Simulation summary

When Rb2YPuTe4 (space group P2/m, monoclinic) is calculated with r²SCAN+rVV10, the calculated Eg^dir is 0.91 eV and the calculated SOC-corrected band gap is 0.78 eV.
We ran HSE06 on CsMn(PO4)2 (space group C2/m) and found that its calculated Eg^dir is 0.29 eV.
When K2ZrGe2O7 (space group C2/c, monoclinic) is calculated with HSE06, the calculated Eg^dir is 5.97 eV and the calculated SOC-corrected band gap is 5.94 eV.
We ran HSE06 on PCl3 (space group Pnma) and found that its calculated Eg^dir is 4.90 eV and its calculated SOC-corrected band gap is 4.88 eV.
When magnesium carbonate (space group Pnma, orthorhombic) is calculated with HSE06, the calculated Eg^dir is 6.77 eV and the calculated SOC-corrected band gap is 6.74 eV.
When Ca2TaMoO6 (space group P21/m, monoclinic) is calculated with HSE06, the calculated Eg^dir is 2.48 eV.
When Sr2GeTe4 (space group P21/m) is calculated with HSE06, the calculated Eg^dir is 1.03 eV, the calculated SOC-corrected band gap is 0.72 eV and the calculated minimum direct band gap with spin-orbit coupling is 0.90 eV.
We ran HSE06 on Ag2Ni2TeO6 (space group C2/m, monoclinic) and found that its calculated Eg^dir is 2.27 eV and its calculated SOC-corrected band gap is 1.94 eV.
We ran r²SCAN+rVV10 on RbAgPuTe3 (space group Cmcm) and found that its calculated Eg^dir is 0.22 eV and its calculated SOC-corrected band gap is 0.08 eV.
We ran HSE06 on NBrCl (space group P-1, triclinic) and found that its calculated Eg^dir is 3.11 eV and its calculated SOC-corrected band gap is 3.03 eV.
We ran HSE06 on C16H16N2O5S (space group P21, monoclinic) and found that its calculated Eg^dir is 4.25 eV and its calculated SOC-corrected band gap is 3.95 eV.
We ran r2SCAN on MgAl2TiO6 (space group R3, rhombohedral) and found that its calculated Eg^dir is 3.97 eV.
When Cs3Ga3V4O16 (space group P-1, triclinic) is calculated with HSE06, the calculated Eg^dir is 4.46 eV and the calculated SOC-corrected band gap is 4.40 eV.
We ran r²SCAN+U on NaIn2PuBr6 (space group R3) and found that its calculated Eg^dir is 1.92 eV and its calculated SOC-corrected band gap is 1.81 eV.
When CrPa8S17 (space group C2/m, monoclinic) is calculated with HSE06, the calculated Eg^dir is 0.68 eV.
When K2HBr (space group Pnma, orthorhombic) is calculated with HSE06, the calculated Eg^dir is 4.94 eV and the calculated SOC-corrected band gap is 4.69 eV.